First-principles data

rhombohedral GeSiCSn(11-20) (R3m), film thickness 5.7 Å / PBEsol (remark: doubtful: it includes the strain energy of another functional's geometry) / γ_surf: 1.22 J/m^2
orthorhombic Al3GaAs2Sb2 (Pmm2) / PBE+D3(BJ) (remark: doubtful) / CBM effective mass: 0.09 m_0
InS (indium(II) sulfide), two-dimensional structure / HSE06 / CBM depth below vacuum: 4.29 eV
monoclinic W3MoTe8 (Pm), neutral Te monovacancy (site 1 of 8), periodic cell with 24 atoms / optB88-vdW / D(E) averaged from about 0.4 eV below to about 0.4 eV above EF: 0.358 states/eV per atom
tetragonal RuNiSi2(110) (P4/mmm), film thickness 4.1 Å / r2SCAN / vacuum work function: 5.00 eV
In7P2As5 (R3m), neutral In vacancy (site 2 of 7), 42-atom cell / r2SCAN / avg. 1NN radial relaxation around the defect (+ outward, − inward): -0.271 Å / largest displacement magnitude among host-lattice atoms: 0.289 Å
m-lithium zirconium oxide(010), film thickness 13.6 Å / SevenNet-0 (machine-learned potential) / γ_surf: 2.10 J/m^2
rock-salt manganese monosulfide(001), film thickness 20.4 Å / PBE (remark: not the ground state) / net magnetization: 2.29 μ_B/atom